We ran PBE on TlTaCl6 in P-31c and found that its E_f is -1.4 eV/atom. When TlFe2S3 in Cmcm is calculated with r2SCAN, the E_f is -0.6 eV/atom. When ScOs₂Ga in Fm3̄m is calculated with PBE, the E_f is -0.1 eV/atom. We ran PBE on BeB6 in Fm-3m and found that its E_f is 0.2 eV/atom. As measured, BeB6 (phase not stated) has a formation enthalpy of -26 kcal/mol, or -0.161 eV/atom (298 K). We ran PBE on Cr₃Re₂ in I4/mmm and found that its E_f is 0.0 eV/atom. When LiGdMgSn in F4̄3m is calculated with r2SCAN, the E_f is -0.3 eV/atom. When KZnSb in P6̄m2 is calculated with HSE06, the E_f is -0.5 eV/atom. When Li₃AlTeO₆ in C2 is calculated with r2SCAN, the E_f is -2.2 eV/atom. When SiP2 in I-42m is calculated with r2SCAN+rVV10, the E_f is 0.0 eV/atom. We ran r2SCAN on VRe₃ in Fm3̄m (non-spin-polarized) and found that its E_f is -0.1 eV/atom. We ran r2SCAN on MnCrS2 in C2/m and found that its E_f is -1.0 eV/atom. When KCo₂TeO₆ in P6₃22 is calculated with r2SCAN+rVV10, the E_f is -1.4 eV/atom. When ordered Ba₀.₅Sr₀.₅ThO₃ in R3 is calculated with r2SCAN, the E_f is -3.6 eV/atom. When GdNiAl2 in Cmcm is calculated with r2SCAN, the E_f is -0.6 eV/atom. We ran PBE on YRe3B4 in P63/m and found that its E_f is -0.3 eV/atom. When ordered Ga₀.₇₅Al₀.₂₅N in Pm is calculated with r2SCAN, the E_f is -0.9 eV/atom. We ran r2SCAN on Ba₂BN₂Br in R3̄m and found that its E_f is -1.6 eV/atom. We ran r2SCAN+rVV10 on ordered ReTe₁.₅S₀.₅ in P1̄ and found that its E_f is -0.2 eV/atom. We ran r2SCAN on ordered Ba₀.₅Sr₀.₅F₂ in P2₁/c and found that its E_f is -4.1 eV/atom. When BiGaO₃ in Cm is calculated with vdW-DF3-opt2, the E_f is -1.7 eV/atom. We ran r2SCAN on NpPt₁₅Al₄ in Cmmm and found that its E_f is -0.7 eV/atom. We ran r2SCAN+rVV10 on BeP2O6 in C2/m and found that its E_f is -2.5 eV/atom. When rubidium ferrite in Fd3̄m is calculated with r2SCAN, the E_f is -1.7 eV/atom. We ran PBE on V2Si in I4/mcm and found that its E_f is -0.4 eV/atom. We ran r2SCAN+rVV10 on Cs₂YInBr₆ in Fm3̄m and found that its E_f is -1.8 eV/atom. We ran r2SCAN on U2Si in Pnma and found that its E_f is -0.3 eV/atom. We ran r2SCAN+rVV10 on Cr₂OF₅ in Fdd2 and found that its E_f is -2.8 eV/atom. When Cs2FeIF6 in P4/m is calculated with r2SCAN+U, the E_f is -2.4 eV/atom. When MgSiTe3 in C2/m is calculated with vdW-DF3-opt2, the E_f is -0.3 eV/atom. When Li₂MnI₄ in I4̄2m is calculated with r2SCAN+rVV10, the E_f is -1.1 eV/atom. We ran r2SCAN+rVV10 on NaLaTc₂O₆ in R3̄ and found that its E_f is -2.3 eV/atom. We ran PBE on La2CoGe3 in P6/mmm and found that its E_f is -0.7 eV/atom.